Computed values

Calculations on ordered Ba0.5Sr0.5Cl2 (P4/mmm) (+0.8% equibiaxial strain in (110)) with PET-OMat-S (machine-learned potential) yield an E_strain of 0.807 meV atom⁻¹ and a direction-averaged in-plane stress σ_ip (positive for tension) of 0.506 GPa.

With PBEsol, we obtain for ordered GeSe0.25Te0.75 (Cm) (shear strain of +5.4% between the [010] and [001] directions) an E_strain of 13.60 meV atom⁻¹ and a shearing stress of 3.242 GPa.

With EAM (force field), we obtain for AlMo5 (Cmmm) ((010) biaxial strain, ε_∥ = +1.5%, ε_⊥ = 0) an E_strain of 9.755 meV atom⁻¹ and a direction-averaged in-plane stress σ_ip (positive for tension) of 6.296 GPa.

Calculations on TaP (I41md) (uniaxial strain ε = +1.6% along [110]) with HSE06 yield an E_strain of 5.135 meV atom⁻¹ and a uniaxial stress σ (positive in tension) of 6.565 GPa.

With PBEsol, we obtain for CaAu2Sn7 (I4/mmm) (uniaxial strain ε = +1.5% along [001]) (remark: doubtful) an E_strain of 0.299 meV atom⁻¹.

Calculations on NaSrHfNbO6 (F-43m) ((001) biaxial strain, ε_∥ = +3%, ε_⊥ = 0) with PBEsol yield an E_strain of 30.24 meV atom⁻¹ and a direction-averaged in-plane stress σ_ip (positive for tension) of 11.78 GPa.

With MACE-MPA-0 (machine-learned potential), we obtain for O3-LiCrO2 (uniaxial strain ∥ [0001]: +1.6%, transverse dimensions constant) (remark: not the ground state) an E_strain of 1.546 meV atom⁻¹ and a uniaxial stress σ (positive in tension) of 3.429 GPa.

With GFN1-xTB (tight binding), we obtain for MgBe3Se4 (P-43m) (+1.5% equibiaxial strain in (001)) an E_strain of 3.275 meV atom⁻¹ and a direction-averaged in-plane stress σ_ip (positive for tension) of 1.830 GPa.